Crystal & Space group & Case & Theory & Remark & Theoretical energy band gap [eV] & experimental value \\
\hline
L12 Pt3Fe & Pm-3m, No. 221 & (001) in-plane biaxial strain of +0.8% & HSE06 & not the ground state & 0.00 & - \\
germanium ditelluride & Pbcn, No. 60 & applied [100]–[001] shear of +6.75% & r2SCAN & - & 0.00 & GeTe2 (phase not stated): optical gap 0.81 eV (film, annealed at 160 °C, partly crystallised, Tauc plot) \\
Mg2BeHgZn2Te6 & C2 & - & DD-RSH-CAM & - & 2.38 & - \\
MgBa2Te2Cl2 & I4/mmm, No. 139 & - & evGW0@r2SCAN & - & 3.08 & - \\
Zn3Pd6Mo2Cr & Cmmm, No. 65 & - & HSE06 & not the ground state & 0.00 & - \\
Au2SnCuIn2 & C2 & - & HSE06 & - & 0.00 & - \\
Te4AsP3Cl4 & P3m1 & - & HISS+SOC & - & 1.73 & - \\
Hf2CO & P4/nmm, No. 129 & constrained to the Hf2CN lattice & PBEsol & - & 0.00 & - \\
HfBiCuS4 & Imma, No. 74 & - & DSH & - & 1.28 & - \\
HfPb2OS3 & Immm, No. 71 & - & AM05 & - & 0.77 & - \\
CuAgBa2S4 & C2/m, No. 12 & constrained to the Sr2AgCuS4 lattice & HSE06 & - & 0.67 & - \\
ZnHgMgSe3 & Cm, No. 8 & - & HISS & - & 2.11 & - \\